DFT results

With HSE06, we obtain for monoclinic AlYSe3 in No. 6 a volume of 28.5 Å³ per atom.

Calculations on orthorhombic Cu3GdSr2O7 in No. 47 with r2SCAN+U yield a formation energy of -2.08 eV per atom.

Calculations on Ir3Te8 in R-3 with Eliashberg theory (on r2SCAN's linear response, with PBEsol's spin-orbit correction) yield a coherence length without defects in r2SCAN, with any correction for spin-orbit coupling of 221 nm, a product of λ and the phonons' mean square energy in r2SCAN, with any correction for spin-orbit coupling of 88 meV² and a logarithmic mean energy of the phonons that couple in r2SCAN, with any correction for spin-orbit coupling of 9.9 meV.

Calculations on chalcopyrite AlAgTe2 with DD-RSH-CAM with spin-orbit coupling yield a theoretical band gap of 2.28 eV. Experiment gives it a band gap of 2.2 eV (chalcopyrite).

With r2SCAN+rVV10, we obtain for rhombohedral ordered Mg0.5Zn0.5Te0.5Se0.5 in No. 160 a net magnetic moment of 0.00 μB per atom.

With r2SCAN+rVV10, we obtain for β-As2Te3 in R-3m a net magnetic moment of 0.00 μB per atom.

With r²SCAN, we obtain for BiMn2O6 in P-31m a mean ε2 of the transitions between bands from 800 to 2500 nm of 6.8, a mean absorption of a small sphere in water from 700 to 1350 nm of 7.8 μm² per μm³ and a mean absorption of a small sphere in water from 400 to 700 nm of 6.7 μm² per μm³.

With r²SCAN, we obtain for HfZrMo2 in Fm-3m a formation energy of 0.09 eV per atom.

With HSE06, we obtain for rhombohedral ScKTe2 in No. 166 a theoretical least direct gap of 2.24 eV, a theoretical band gap with spin-orbit coupling of 1.28 eV, a density of 4.33 g/cm³ and an energy above competing phases of -67 meV/atom.

Calculations on orthorhombic GaSc2Te in No. 63 with HSE06 yield a free path beyond which half of the heat is carried at 300 K by the Boltzmann equation in HSE06 of 28.2 nm and a share of the heat-carrying phonons' scattering that is by four-phonon collisions in HSE06 at 300 K of 9.5 %.

With r2SCAN+rVV10, we obtain for B3 BeS a density of 2.38 g/cm³, an energy above competing phases of -1237 meV/atom and a cohesive energy of 4.72 eV/atom. Measurements on it find a density of 2.36 g/cm³ (ZnS type) and a cohesive energy of 200.8 kcal/mol (zincblende).

With r2SCANh, we obtain for hexagonal NbLiO2 in No. 194 a net magnetic moment of 0.00 μB per atom.

With r2SCAN0, we obtain for trigonal MgBaO2 in No. 152 a static dielectric constant of 11.5.

With r²SCAN, we obtain for PbNiO3 in R3c (species: CO2 H2O) an energy given off on taking up CO2 of 0.95 eV per molecule, a mass that the first step takes up as CO2 of 7 %, an energy given off on taking up H2O of 0.71 eV per molecule and a mass that the first step takes up as H2O of 2.9 %.

With HSE06, we obtain for tetragonal SnIn2Te in No. 122 a lattice thermal conductivity in its best direction at 300 K by the Boltzmann equation in HSE06 of 4.13 W/(m K).

Calculations on Sn2MoO6 in P21/c (temperature: 300) with Boltzmann equation in r2SCAN yield a mean width of the phonons, as a share of their frequency, in r2SCAN at 300 K of 1.0 % and a share of the lattice thermal conductivity that is tunnelling between modes at 300 K by the Boltzmann equation in r2SCAN of 2.32 %.